Task: estimate the HISS result for interstitial oxygen near the interface of amorphous Al2O3 on (-201) β-Ga2O3 (4.2 Å into the β-Ga2O3 from interface 1, bonded to 2 O at charge +2, bonded to 3 Ga at charge -2) (remark: one site in one model; its depth differs with its charge; the same calculation in HSE06 missed its lab check).
Answer: effective correlation energy U (charge +1) 0.76 eV and effective correlation energy U (charge 0) 2.32 eV

Task: estimate the HSE06 on r²SCAN geometries result for bulk InP (F-43m) in which As substitutes for 6.25% of the P (N_As = 1.2×10²¹ cm⁻³) (neutral dopants in a periodic supercell, lattice constants fixed at the undoped r2SCAN+rVV10 values, without SOC) (remark: not checked against measurements).
Answer: shift of the valence band edge on doping (aligned at the host's cores) 0.034 eV, spectral weight kept by the valence band edge 99 %, share of the valence band edge on As 5.9 %, shift of the conduction band edge on doping (aligned at the host's cores) 0.001 eV, spectral weight kept by the conduction band edge 100 % and share of the conduction band edge on As 2.8 %

Q: What does rev-vdW-DF2 give for SiH3SiHSiH3 adsorbed on the Si-terminated HfSi(210) surface (b < c < a) (remark: this method missed its lab check)?
A: The formation energy (against SiH4(g) and H2(g)) is -2.21 eV.

Task: estimate the HISS result for a S dopant on a N site next to the Ga vacancy in wurtzite GaN [#186] (total magnetic moment 1 μB for q = -1 and 0 μB for q = -2) (remark: such barriers missed their lab check, and real ones can be far lower).
Answer: classical capture barrier from the configuration-coordinate curves (electron capture at charge -1) 0.34 eV, Marcus capture barrier (electron capture at charge -1) 0.37 eV and Marcus capture barrier (hole capture at charge -2) 0.95 eV

Task: estimate the r2SCAN result for a complex of one oxygen vacancy and 2 hydrogen atoms near the interface of orthorhombic-phase Hf0.5Zr0.5O2(100) on amorphous Al2O3 (at a depth of 0.7 Å in amorphous Al2O3 from interface 1) (remark: one site in one model; not checked against measurements).
Answer: binding energy (positive if bound) relative to 2 free H atoms (charge +1 before and after) 4.13 eV, binding energy (positive if bound) relative to 2 free H atoms (charge 0 before and after) 6.28 eV and binding energy (positive if bound) relative to 2 free H atoms (Fermi level at the CBM of orthorhombic Hf0.5Zr0.5O2) 6.28 eV

Task: estimate the BEEF-vdW on rev-vdW-DF2 geometries result for an ordered monolayer of the sulfonic acid C18H38O3S (R-SO3H → RSO3* + H*, R = octadecyl, H* on a surface anion) on uncoated hexagonal La2O3 (0001) (packing density 3.74 molecules/nm², 2 per supercell) (remark: this kind of calculation missed its lab check; such changes were mostly too negative; includes a rearrangement of the surface).
Answer: change in work function on coating (the step in the vacuum level, with no band bending) -0.14 eV

Q: What does rev-vdW-DF2 give for H2 adsorbed on Al/Co-terminated CoAl(110) precovered with 14.3 Al per nm² (0.91 nm² cell) (remark: an adsorbed state may be short-lived)?
A: The net Bader charge on the adsorbate is -0.02 e, the work function change on adsorption is 0.00 eV and the highest harmonic wavenumber of the adsorbate is 4262 cm-1.

Task: estimate the r2SCAN result for cleavage fracture on (100) planes in RuTi [#221] (complementary Ti- and Ru-terminated surfaces, initial interplanar distance 1.53 Å at the cleavage plane) (remark: r2SCAN probably overstates the clean faces' magnetism).
Answer: traction (at a rigid opening of 1.4 Å) 24.2 GPa, traction (at a rigid opening of 1.9 Å) 14.9 GPa, traction (at a rigid opening of 2.6 Å) 7.30 GPa and traction (at a rigid opening of 3.6 Å) 2.47 GPa

Task: estimate the RPBE result for Mo at the Σ9 (114)[1-10] symmetric tilt grain boundary in fcc Rh (0.82 solute atoms per nm²) (remark: the same calculation in r2SCAN missed its lab check).
Answer: segregation energy from its most stable site in bulk Rh (negative if bound) (most stable site) -0.17 eV

Task: estimate the r2SCAN result for α-Ga2O3 (R-3c) with 1.56 % of the Ga atoms substituted by Ti, i.e. 6.5×10²⁰ Ti per cm³ (neutral dopants repeated periodically, r2SCAN lattice constants of the undoped host, site symmetry 1, SOC neglected) (remark: not checked against measurements; another form is close in energy, and other methods may prefer it; dopant states pin the Fermi level, so the carrier count is an estimate).
Answer: mean energy of the second-lowest minority-spin Ti d level in the conduction band (above the valence band edge) 6.37 eV, bottom of the second-lowest minority-spin Ti d level in the conduction band (above the valence band edge) 6.29 eV, top of the second-lowest minority-spin Ti d level in the conduction band (above the valence band edge) 6.41 eV, filling of the second-lowest minority-spin Ti d level in the conduction band 0.0 % and share on Ti of the second-lowest minority-spin Ti d level in the conduction band 53 %

Q: What does r²SCAN-D4/SMD//B3LYP-D4 give for Si–N bond cleavage in SiF3-NHSiH3 (silicon nitride cluster model) via acid hydrolysis with aqueous H3O⁺ (1 additional explicit water molecule(s), etchant 1 mol/L, associative pathway) (remark: this method missed its lab check; with so few waters the barrier may be far off; ωB97M-V's Si-N barriers are far below those from measured etch rates)?
A: The Gibbs energy barrier at 25 °C (largest rise from the reactants or any minimum reached first) is 57.2 kJ/mol and the log10 of the Eyring rate per bond in s⁻¹ (25 °C, 1 mol/L of etchant) is 2.8.

Q: What does r²SCAN on HSE06 geometries give for Zr on Al's site next to Zr on Al's site in wurtzite AlN [P63mc] (charge +1, spin 1/2, about Cs symmetry, nucleus: Al with 4 N at 1.88 to 1.89 Å, 5.33 Å from the atom with the most spin)?
A: The quadrupole coupling eQVzz/h of ²⁷Al is 1.44 MHz and the net spin on the atom (in its Voronoi cell) is 0.004 electrons.

Q: What does r2SCAN give for an extra Y atom in hydrogenated amorphous carbon (a-C:H) with 36% H (charge +2, mean over cells' lowest sites) (remark: the glass is a bond-switching model; charge or spin leaves the guest in some cells)?
A: The Bader charge of Y is 1.93 e and the net spin moment is 1 μB.

Q: What does RPBE-D3//r²SCAN+rVV10 give for hexafluorobutadiene adsorbed on 4H-SiC(0001), with one H on each top Si atom (coverage 1.02 per nm², intact) (remark: not checked against measurements)?
A: The adsorption energy (negative if bound) is -0.24 eV.

Q: What does LC-ωPBE-D3(BJ)/SMD//B3LYP-D4 give for the hydrolysis of the Si–C bond of Si(OH)3-CH3 (a low-k organosilicate cluster model) in aqueous solution (competing direct path, no adduct formed, not the lowest path found, 6 extra explicit waters, pure water) (remark: this method missed its lab check)?
A: The Gibbs energy barrier at 25 °C (largest rise from the reactants or any minimum reached first) is 210.0 kJ/mol.

Q: What does rev-vdW-DF2//r²SCAN+rVV10 give for the ligand transfer F* + AlCl(CH3)2 → Cl* + AlF(CH3)2, which hands Cl to a top Zn atom (originally bonded to 5 F; already with 1 Cl in place of as many F) on ZnF2(110) slab (1.65 nm² surface cell) (remark: r2SCAN+rVV10 missed its lab check on barriers; a higher saddle may lie on the way; a lower path may exist; other bonds change too)?
A: The activation barrier (from the start of the path) is 0.35 eV, the transition-state energy (relative to the separated reactants) is -1.35 eV and the reverse barrier (from the adsorbed products) is 0.06 eV.